Computed values

GFN1-xTB (tight binding) predicts that Ti₅MoC₆ (C2/m, monoclinic) has a lowest q = 0 optical phonon frequency ν_opt (minus sign if imaginary) of 159.8 1/cm.
PET-OMat-S (machine-learned potential) predicts that CoPd₃Ge₂Si₂ (P4mm, tetragonal) (remark: without LO-TO splitting) has an ω_max(Γ) of 307 1/cm.
DFT (LDA) gives Ca₂CuO₂Cl₂ (I4/mmm, tetragonal) (-1% biaxial strain in the (001) plane) (remark: doubtful) an average of the two in-plane principal stresses (tension taken as positive) of -2.635 GPa.
r2SCAN+rVV10 predicts that BiO₂ (I4₁/amd, tetragonal) has a DOS within ~0.4 eV of E_F of 0.282 states/eV per atom and an energy relative to the fluorite phase of -8.10 meV atom⁻¹.